First-principles data

Within optB86b-vdW, Cs2O (P-3m1) is found to have a formation energy from the elements of -1.19 eV atom⁻¹. Measurements on Cs2O (R-3m) find a formation enthalpy of -82.1 kcal/mol (298 K).

CuInSi₂O₆ (C2/c, monoclinic) was studied in r²SCAN, where its mass per unit volume equals 4.74 g cm⁻³, its ΔE vs. competing phases equals 81 meV per atom and its cohesive energy (E_coh) equals 5.53 eV atom⁻¹.

Within r²SCAN, NaBC₇ (Pmm2, orthorhombic) is found to have a rigidity modulus of 82 GPa and a Young's modulus of elasticity of 200 GPa.

The (001) surface of CsGaRhRuO6 (C2221) was studied in r²SCAN+rVV10, where its E_surf equals 0.41 J/m^2.

Within GGA-PBEsol, AuMoN₂ (112̄0) (P6₃/mmc, hexagonal) is found to have an E_surf of 1.95 J/m^2.

AlSi2B4O5N4(OH) (P1) was studied in r²SCAN, where its net spin moment equals 0.00 μB per atom.

Within r²SCAN, GaSi₁₈As₆ (P3̄1m, trigonal) is found to have a volume per atom of 21.9 Å³ per atom.

KMo₂O₅ (P2/m, monoclinic) was studied in r²SCAN, where its net spin moment equals 0.00 μB per atom.

Hf₁₂Al₄C₇ (P3̄m1, trigonal) was studied in r²SCAN, where its mass per unit volume equals 10.98 g cm⁻³, its ΔE vs. competing phases equals 23 meV per atom, its cohesive energy (E_coh) equals 7.09 eV atom⁻¹ and its N(EF) equals 0.29 per eV per atom.

HfAs₂O₅ (Pbcn, orthorhombic) was studied in r²SCAN, where its volume per atom equals 14.2 Å³ per atom.

TlNdSe₂ (R3̄m, rhombohedral) was studied in HSE (remark: 4f levels left out), where its calculated direct band gap equals 2.48 eV and its calculated SOC-corrected band gap equals 1.74 eV.

LiGeSeS (C2/m, monoclinic) was studied in r²SCAN+D4, where its rigidity modulus equals 11 GPa and its Young's modulus of elasticity equals 29 GPa.